wurtzite GaN doped with 8.33% In on the cation sites, (0001) film under +2% biaxial strain, one quasirandom Ga₄₄In₄N₄₈ supercell, lowest of the unconstrained polarization-reversal paths found, 48 f.u. reversed
functional: DFT (LDA)
remark: not checked against measurements
switching barrier: 107.0 meV per formula unit

wz-GaN:Zn,Zr with 16.7% Zn and 16.7% Zr as percentages of all cation sites, (0001) film under 0% biaxial strain, one quasirandom Ga₃₂Zn₈Zr₈N₄₈ supercell, lowest of the unconstrained polarization-reversal paths found, 48 f.u. reversed
functional: DFT-PBEsol
remark: not checked against measurements
switching barrier: 83.6 meV per formula unit

Sn-alloyed polar Pca2₁ HfO₂ with Sn on 6.25% of cation sites, (111) film, -2% biaxial strain, Hf₃₀Sn₂O₆₄ SQS cell, homogeneous polarization switching via Pbcm with O crossing the cation planes
functional: r2SCAN+rVV10
remark: not checked against measurements
switching barrier: 148.3 meV per formula unit
energy of the reversed state relative to the start, with the dopants left in place: -3.4 meV per formula unit
spontaneous polarization (half the charge switched along c): 67.3 μC/cm²
spontaneous polarization (normal to the film): 40.1 μC/cm²

polar orthorhombic (Pca21) HfO2 with Sc on 12.5% of the cation sites and compensating vacancies on 3.12% of the O sites, (001) film at +2% biaxial strain, one quasi-random Hf28Sc4O62 cell, lowest unconstrained path found for polarization reversal in 32 formula units
functional: DFT-PBEsol
remark: not checked against measurements; the path passes a structure below both polar states
switching barrier: 23.1 meV per formula unit